Compound  Symmetry  System  Theory  Remark  Total magnetic moment per atom [μB/atom]
Co-Ag-Al compound CoAg<sub>2</sub>Al<sub>2</sub>  R3m  (11-20) slab, 7.0 Å thick  HSE06  -  0.37
hafnium niobium titanium oxide HfNb<sub>2</sub>TiO<sub>8</sub>  Cmm2  (100) slab, 10.1 Å thick  r2SCAN+D3(BJ)  doubtful: the cells may differ in a second way, such as a distortion that only some of them made, so their differences needn't come from the stated change  0.09
LaFeSi2  R-3m  (11-20) surface, 7.8 Å film  AM05  doubtful  0.18
Rb2MnCu2Te4  -  (110) film, about 8 Å thick (on the ordered crystal's own axes), with S for the outermost Te  PBEsol  -  0.33